Cu2Zn4GeSi in P-6m2 by PBEsol => minimum optical phonon frequency ω_min at the Γ point (imaginary modes negative) 45.83 cm^-1
Ga2In5As2Sb5 in R3m by MACE-MPA-0 (machine-learned potential) => minimum optical phonon frequency ω_min at the Γ point (imaginary modes negative) 21.03 cm^-1
hafnon (HfSiO4), +2% biaxial strain in the (110) plane, other dimensions held by HSE06 => minimum optical phonon frequency ω_min at the Γ point (imaginary modes negative) 136.1 cm^-1
Y3AuZn2 in P-3m1 by HSE06 => minimum optical phonon frequency ω_min at the Γ point (imaginary modes negative) 46.89 cm^-1
Mg2Nb2Ti in I4/mmm, on the lattice of Mg2Hf2Ti by HSE06 => minimum optical phonon frequency ω_min at the Γ point (imaginary modes negative) 79.23 cm^-1
open-framework Si (Si24) by r²SCAN => minimum optical phonon frequency ω_min at the Γ point (imaginary modes negative) 58.89 cm^-1
LuZnPO in R-3m by PBEsol => minimum optical phonon frequency ω_min at the Γ point (imaginary modes negative) 79.67 cm^-1
Pb3SnSe4 in P4/mmm by PBEsol => minimum optical phonon frequency ω_min at the Γ point (imaginary modes negative) 22.55 cm^-1
InAl2As3 in I-4m2, on the lattice of InAl2P3 by MACE-MPA-0 (machine-learned potential) => minimum optical phonon frequency ω_min at the Γ point (imaginary modes negative) 54.86 cm^-1
low cristobalite (SiO2), -1% biaxial strain in the (100) plane by PBEsol => minimum optical phonon frequency ω_min at the Γ point (imaginary modes negative) 44.20 cm^-1
Ti2Pt in I4/mmm by HSE06 => minimum optical phonon frequency ω_min at the Γ point (imaginary modes negative) 146.1 cm^-1
Cs3Au2I in Immm, -3% uniaxial strain along [001] by PET-OMat-S (machine-learned potential) => minimum optical phonon frequency ω_min at the Γ point (imaginary modes negative) 25.60 cm^-1
HfPt2Ga in P63/mmc, +1.5% biaxial strain in the (11-20) plane, other dimensions held by PET-OMAD-S (machine-learned potential) => minimum optical phonon frequency ω_min at the Γ point (imaginary modes negative) 54.53 cm^-1
InGa5BSb7 in R3m by r²SCAN => minimum optical phonon frequency ω_min at the Γ point (imaginary modes negative) 26.83 cm^-1
Pb4Se2STe in Cm, +1% uniaxial strain along [001] by GFN1-xTB (tight binding) => minimum optical phonon frequency ω_min at the Γ point (imaginary modes negative) 32.42 cm^-1
Ti3Ru in Immm, -1% biaxial strain in the (001) plane by PBEsol => minimum optical phonon frequency ω_min at the Γ point (imaginary modes negative) 172.6 cm^-1
Hg2Zn3SSe4 in R3m, +3.6% biaxial strain in the (11-20) plane by PET-OMAD-S (machine-learned potential) => minimum optical phonon frequency ω_min at the Γ point (imaginary modes negative) 15.73 cm^-1
L21 MnFe2Ga in Fm-3m by PET-OMat-S (machine-learned potential) (remark: not the ground state) => minimum optical phonon frequency ω_min at the Γ point (imaginary modes negative) 208.6 cm^-1
Cd4SSe2Te in Amm2 by Stillinger-Weber (force field) => minimum optical phonon frequency ω_min at the Γ point (imaginary modes negative) 67.51 cm^-1
Li2Al in Cmcm by HSE06 => minimum optical phonon frequency ω_min at the Γ point (imaginary modes negative) 119.8 cm^-1
Hf2CO in P4/mmm by r²SCAN => minimum optical phonon frequency ω_min at the Γ point (imaginary modes negative) 134.4 cm^-1
Ge7Si3 in R3m, +0.8% biaxial strain in the (11-20) plane by MACE-MPA-0 (machine-learned potential) => minimum optical phonon frequency ω_min at the Γ point (imaginary modes negative) 52.26 cm^-1
Cs2AuInH6 in Cm by HSE06 => minimum optical phonon frequency ω_min at the Γ point (imaginary modes negative) 33.05 cm^-1
ZrOsIrAl in F-43m by PET-OMAD-S (machine-learned potential) => minimum optical phonon frequency ω_min at the Γ point (imaginary modes negative) 167.9 cm^-1